Simulation summary

SnPtSeS$_{3}$, sheet by LDA (remark: doubtful: it includes the strain energy of another functional's geometry) => enthalpy of mixing from the two-dimensional end members SnPtSe$_{4}$ and SnPtS$_{4}$ of the same structure type -1.349 meV atom⁻¹